Computed values

A 2D slab of ordered Hg0.5Cd0.5Cl2 was studied in r2SCAN, where its VBM depth below vacuum equals 8.00 eV.

Within LDA+U, tetragonal YbZrWO6 (P4mm) is found to have a volume of 13.2 A^3/atom.

monoclinic VSnSe4 (P2/m) was studied in PBE+D3(BJ), where its net magnetic moment μ equals 0.14 μB per atom.

Within LDA, orthorhombic YLiS2O8 (Amm2) (remark: doubtful) is found to have an electron effective mass m* of 1.30 m_0.

Within MACE-MPA-0 (machine-learned potential), rhombohedral RhCo (R-3m) (biaxial ε_∥ = +2.4%, (11-20) plane) is found to have a total energy per atom referenced to zero strain of 19.34 meV/atom and an average of the two in-plane principal stresses (tension taken as positive) of 9.585 GPa.

4H-SiC (P63mc) (+1% biaxial strain in the (11-20) plane) was studied in PBE, where its total energy per atom referenced to zero strain equals 3.374 meV/atom and its average of the two in-plane principal stresses (tension taken as positive) equals 5.190 GPa.

Within optB88-vdW, orthorhombic ordered W0.25Mo0.75Te2 (Imm2) (pressurized to 3 GPa) is found to have a calculated E_gap of 0.63 eV.

Within r2SCAN+SOC, rhombohedral TlInNP (R3m) (remark: doubtful: it includes the strain energy of another functional's geometry) is found to have an enthalpy of formation of 0.30 eV per atom.